Computed values

crystal & case & functional & remark & quadrupole coupling eQVzz/h of ⁹⁹Tc [MHz] & field-gradient asymmetry η \\
\hline
beta-silicon nitride & Tc$_\text{Si}$ center, charge -2, spin 1/2, about C1 symmetry, nucleus: Tc with 5 N at 1.96 to 2.45 Å, part of the defect and with the most spin & HSE06 & not checked against measurements & 47.8 & 0.56 \\